Simulation summary

| Formula | Theory | Remark | Energy barrier for migration along [1-10] of the pair formed by Bi on a Rh site and a Rh vacancy [eV] | Energy barrier for migration along [33-2] of the pair formed by Bi on a Rh site and a Rh vacancy [eV] |
|---|---|---|---|---|
| Bi diffusing along the Σ11 (113)[1-10] STGB of fcc Rh | RPBE | the same calculation in r2SCAN missed its lab check | 1.63 | 2.24 |